First-principles data

Pt4Ag3Sn (I4/mmm, no. 139) was studied in r²SCAN+rVV10, where its ΔEf equals -0.17 eV per atom.

Within PBEsol, Ag2Cu3 (R-3m, no. 166) (remark: without LO-TO splitting) is found to have a highest Γ-point phonon frequency of 251 cm^-1.